Simulation summary

PBEsol + non-self-consistent spin-orbit coupling on rescaled r²SCAN geometries run on IrSi [Pnma], free-standing 1.05 nm diameter [010] nanowire, 20 atoms per repeat, as Ir10Si10, 300 K, current along the wire (remark: not checked against measurements; functionals differ widely on its moments; its moments gain little, and may vanish with more k-points) finished: ballistic electrical conductance for a chemical potential shift of -0.2 eV = 4.66 G₀, ballistic electrical conductance for a chemical potential shift of -0.1 eV = 4.60 G₀, ballistic electrical conductance for a chemical potential shift of +0.1 eV = 5.68 G₀, ballistic electrical conductance for a chemical potential shift of +0.2 eV = 6.79 G₀